When L12 Pt3Pb (Pm-3m) is calculated with DFT-r2SCAN, the interband ε2 (0.5 eV) is 10, the interband ε2 (0.75 eV) is 14, the interband ε2 (1 eV) is 22, the interband ε2 (1.25 eV) is 30, the interband ε2 (1.5 eV) is 25 and the interband ε2 (2 eV) is 38.
When As2BaCo2O8 (P-1, triclinic) is calculated with r2SCAN+U, the mean electron effective mass is 0.45 electron masses.